Computed values

At the r²SCAN+rVV10 level, C₁₈H₁₂CuKN₂O₂ (P1̄) shows a mean Bader charge on potassium atoms of 0.87 e, a mean Bader charge on copper atoms of 0.76 e, a mean Bader charge on carbon atoms of 0.17 e, a mean Bader charge on oxygen atoms of -1.28 e, a mean Bader charge on nitrogen atoms of -1.32 e and a mean Bader charge on hydrogen atoms of 0.05 e.

According to r2SCAN, BaGa₃Pt (I4mm) has a modulus of elasticity in shear of 32.1 GPa, an E of 83.8 GPa, a Poisson's ratio ν of 0.30, a crystal density of 8.24 g/cm^3, a B of 70.5 GPa and a Ranganathan–Ostoja-Starzewski anisotropy index of 0.27.

According to r2SCAN, Al₃TiV₁₂ (Pmmm) has a N(EF) of 0.95 per eV per atom.

According to r2SCAN, AsLaNNi₂ (Cmcm) has a La-5d N(EF) per eV per La atom of 0.20, a La-4f N(EF) per eV per La atom of 0.13, a Ni-3d N(EF) per eV per Ni atom of 0.97, an As-4s N(EF) per eV per As atom of 0.037, an As-4p N(EF) per eV per As atom of 0.49 and a N-2p N(EF) per eV per N atom of 0.54.

At the r2SCAN level, AlIn₂Pd₅ (Pbam) shows a minimum palladium–aluminum bond distance d_min of 2.56 Å and a minimum palladium–indium bond distance d_min of 2.74 Å.

At the r²SCAN+rVV10 level, RbNp2Cl6 (P-1) shows a ΔE_hull of 90 meV per atom, an E_coh of 4.38 eV/atom, a crystal density of 4.64 g/cm^3 and a formation energy with SOC of -2.255 eV/atom.

According to r²SCAN+rVV10, the 121Sb Mössbauer spectrum of Y5Ga2Sb2 (Cmce) has an isomer shift at Sb nuclei (InSb standard) of 1.52 mm/s, a Sb quadrupole coupling constant of -0.83 mm/s, a main component Vzz of the EFG tensor at Sb of 1.90 ×10²¹ V/m² and a Sb-site field-gradient asymmetry parameter of 0.72.

At the r2SCAN level, Cu₂In₄Sc₃ (C2/m) shows a N(EF) of 0.52 per eV per atom.

According to r²SCAN+rVV10, C₁₆H₆Cl₂N₄ (P2₁/c) has an effective hole mass along a direction 7° from the a axis of 1.6 m_e and a mh* (7° from c*) of 7.7 m_e.

According to HSE06, Cs₂Se₃Sn (C2/m) has a computed smallest direct band-gap energy Eg,dir of 2.80 eV, a bandgap calculated with spin–orbit coupling (SOC) of 2.75 eV and a computed SOC-corrected minimum direct gap of 2.75 eV.

According to r2SCAN, NiPdV₂ (P4/mmm) has a mean Bader basin volume V_Bader of V of 10.5 Å3, a mean Bader basin volume V_Bader of Ni of 14.0 Å3 and a mean Bader basin volume V_Bader of Pd of 16.9 Å3.

According to r2SCAN, Cs₄Np₃O₁₀ (I4/mmm) has a μ0M of 0.19 T and a spin polarization at the Fermi level of 100 %.